Computed values

Al2 H2 Sr1, (11-20)-oriented film, ca. 14 Å thick by PBEsol → cell parameter a 4.541 Å, cell parameter along the b axis 7.803 Å, thickness between the outermost atoms 11.34 Å
ZnSnAsSb (space group I212121), Al substituting for Sn, 1 in 8 by r2SCAN → cell parameter a 6.045 Å, cell parameter along the b axis 6.042 Å, lattice constant c 12.23 Å, ⟨d⟩ from the doped site to its 4 NNs 2.582 Å, relative variation of the volume per atom -1.657 %
Zr3Fe3NiGe2 (space group P31m), Al substituting for Ge, 1 in 6 by r2SCAN → cell parameter a 6.753 Å, lattice constant c 3.665 Å, ⟨d⟩ from the doped site to its 9 NNs 2.727 Å, relative variation of the volume per atom 0.420 %
Ga1 Pd9 Zr2 (space group P4/mmm), Ta substituting for Zr (Ta_{Zr}), site fraction 1/4 by r2SCAN → cell parameter a 3.958 Å, lattice constant c 11.80 Å, ⟨d⟩ from the doped site to its 12 NNs 2.776 Å, relative variation of the volume per atom -0.952 %
Pd1 Pt2 Sn6 (space group P-3m1) by PBEsol → cell parameter a 4.539 Å, lattice constant c 11.27 Å, density 9.981 g/cm³, average nearest-neighbor distance ⟨d_NN⟩ 2.784 Å, minimum interatomic distance 2.777 Å
C1 Ga1 Hf2 (space group R3m) by r2SCAN → cell parameter a 3.265 Å, lattice constant c 21.14 Å
rutile (titania), Y substituting for Ti (Y_{Ti}), site fraction 1/8 by PBEsol → cell parameter a 4.671 Å, lattice constant c 3.014 Å, ⟨d⟩ from the doped site to its 6 NNs 2.196 Å, relative variation of the volume per atom 6.090 %
Al1 In5 N1 P5 (space group P1), C substituting for N (C_{N}), site fraction 1/4 by r2SCAN → cell parameter a 3.998 Å, cell parameter along the b axis 6.960 Å, lattice constant c 10.69 Å, ⟨d⟩ from the doped site to its 4 NNs 2.235 Å, relative variation of the volume per atom 0.122 %
magnesium aluminum oxide spinel, Cu substituting for Mg (Cu_{Mg}), x_Cu = 25% by r2SCAN → cell parameter a 8.082 Å, ⟨d⟩ from the doped site to its 4 NNs 1.941 Å, relative variation of the volume per atom -0.119 %
Ag2 Be1 Se4 Sn1 (space group I-4), Bi substituting for Se (Bi_{Se}), site fraction 1/16 by HSE06 → cell parameter a 6.023 Å, lattice constant c 11.05 Å, mean dopant–nearest-neighbour distance 2.508 Å, relative variation of the volume per atom 1.817 %
Ga5N2P2As (space group Imm2), S substituting for N (site 2 of 2), 1 in 10 by r2SCAN → cell parameter a 3.683 Å, cell parameter along the b axis 3.674 Å, lattice constant c 25.27 Å, ⟨d⟩ from the doped site to its 4 NNs 2.441 Å, relative variation of the volume per atom 2.886 %
Se3 Sn1 (space group P21/m) by PBEsol → cell parameter a 5.775 Å, cell parameter along the b axis 4.089 Å, lattice constant c 9.302 Å, density 5.586 g/cm³, average nearest-neighbor distance ⟨d_NN⟩ 2.520 Å, ∠(a, c) of the conventional cell 105.8 degrees
Ag1 In1 Pd1 Zn1 (space group F-43m) by r2SCAN → cell parameter a 6.435 Å, density 9.835 g/cm³, average nearest-neighbor distance ⟨d_NN⟩ 2.786 Å, minimum interatomic distance 2.786 Å
Ba1 O2 Rb2 (space group C2/m), La substituting for Ba (La_{Ba}), site fraction 1/7 by PBEsol → cell parameter a 6.802 Å, cell parameter along the b axis 3.926 Å, lattice constant c 11.61 Å, ⟨d⟩ from the doped site to its 6 NNs 2.487 Å, relative variation of the volume per atom 10.23 %
Al4 C6 Hf1 Zr2 (space group R-3m) by r2SCAN → cell parameter a 3.331 Å, lattice constant c 49.04 Å, density 5.717 g/cm³, average nearest-neighbor distance ⟨d_NN⟩ 2.125 Å, minimum interatomic distance 1.937 Å
Mg2CdHgSe4 (space group I-42m), Bi substituting for Hg, 1 in 4 by r2SCAN → cell parameter a 6.143 Å, lattice constant c 12.03 Å, ⟨d⟩ from the doped site to its 4 NNs 2.852 Å, relative variation of the volume per atom 2.547 %
hafnium diboride (space group P-3m1), Mg substituting for Hf (Mg_{Hf}), site fraction 1/18 by r2SCAN → cell parameter a 3.132 Å, lattice constant c 3.483 Å, ⟨d⟩ from the doped site to its 12 NNs 2.500 Å, relative variation of the volume per atom -0.141 %
Cd4 Pb3 S5 Se2 (space group P1), Sn substituting for Pb (Sn_{Pb}) (site 3 of 3), site fraction 1/6 by PBEsol → cell parameter a 3.998 Å, cell parameter along the b axis 6.938 Å, lattice constant c 12.03 Å, ⟨d⟩ from the doped site to its 6 NNs 2.890 Å, relative variation of the volume per atom -0.529 %
davemaoite (monocalcium silicate) (space group Pm-3m), Bi substituting for Si (Bi_{Si}), site fraction 1/8 by r2SCAN → cell parameter a 3.676 Å, ⟨d⟩ from the doped site to its 6 NNs 2.041 Å, relative variation of the volume per atom 9.103 %
Cd1 F6 Mg1 Rb2 (space group Fm-3m) by HSE06 → cell parameter a 8.503 Å
Au8 Cr1 (space group I4/mmm), Pt substituting for Au (Pt_{Au}) (next to 10 Au and 2 Cr), site fraction 1/24 by r2SCAN → cell parameter a 8.697 Å, lattice constant c 4.099 Å, ⟨d⟩ from the doped site to its 12 NNs 2.879 Å, relative variation of the volume per atom -0.650 %
FeIr2Pt, (100) film, about 8 Å thick by PBEsol → cell parameter a 3.802 Å, cell parameter along the b axis 7.580 Å, average nearest-neighbor distance ⟨d_NN⟩ 2.586 Å, thickness between the outermost atoms 5.722 Å
cubic zirconium mononitride, Ta substituting for Zr (Ta_{Zr}), site fraction 1/27 by r2SCAN → cell parameter a 4.578 Å, ⟨d⟩ from the doped site to its 6 NNs 2.246 Å, relative variation of the volume per atom -0.521 %
Ca3 Mg1 N1 (space group Pm-3m), O substituting for N (O_{N}), site fraction 1/7 by r2SCAN → cell parameter a 4.995 Å, ⟨d⟩ from the doped site to its 6 NNs 2.538 Å, relative variation of the volume per atom -0.323 %
Al2 Co1 Cu2 (space group R3m), Ga substituting for Al (Ga_{Al}) (next to 9 Al and 3 Co), site fraction 1/14 by r2SCAN → cell parameter a 2.684 Å, lattice constant c 30.91 Å, ⟨d⟩ from the doped site to its 12 NNs 2.676 Å, relative variation of the volume per atom 0.063 %
purple plague (AuAl2) (space group Fm-3m), Ni substituting for Au, 1 in 8 by r2SCAN → cell parameter a 5.963 Å, ⟨d⟩ from the doped site to its 8 NNs 2.440 Å, relative variation of the volume per atom -2.112 %
Al4 Cu3 La2 Pd1 (space group P-4m2), Sn substituting for Al (Sn_{Al}) (site 1 of 3), site fraction 1/16 by r2SCAN → cell parameter a 4.312 Å, lattice constant c 10.28 Å, ⟨d⟩ from the doped site to its 4 NNs 2.617 Å, relative variation of the volume per atom 0.890 %
TiNb2Al9 (space group Fmmm), Ge substituting for Al (site 4 of 4), 1 in 27 by r2SCAN → cell parameter a 5.418 Å, cell parameter along the b axis 8.560 Å, lattice constant c 16.25 Å, ⟨d⟩ from the doped site to its 12 NNs 2.833 Å, relative variation of the volume per atom -0.234 %
O7 Si2 Ti1 Y1 (space group C2) by PBEsol → cell parameter a 6.610 Å, cell parameter along the b axis 8.554 Å, lattice constant c 4.659 Å
MgAc2NiO6 (space group Fm-3m) by r2SCAN → cell parameter a 7.814 Å
Ag1 Ga1 Sc1 (space group P-6m2) by r2SCAN → cell parameter a 4.461 Å, lattice constant c 3.207 Å
Ta7 W5 (space group Cmmm), Fe substituting for W (Fe_{W}) (next to 7 Ta and 7 W), site fraction 1/10 by r2SCAN → cell parameter a 6.473 Å, cell parameter along the b axis 19.41 Å, lattice constant c 3.210 Å, ⟨d⟩ from the doped site to its 14 NNs 2.949 Å, relative variation of the volume per atom -1.207 %